Computed values

According to r2SCAN+rVV10, the reaction Cl* + H* → HCl(g) (recombinative desorption) at the two atoms of one dimer (Ge-Cl and Ge-H) on otherwise H-covered Si(001)-2×1, with its top three layers of Ge (2.36 nm² cell) has a d(Cl–H) at the TS (bond formed) of 1.42 Å, a TS bond length of the Ge–H bond that is cleaved of 2.08 Å, a TS bond length of the Ge–Cl bond that is cleaved of 2.63 Å and a lower bound on ν$_{imag}$ at the transition state of 139 cm-1.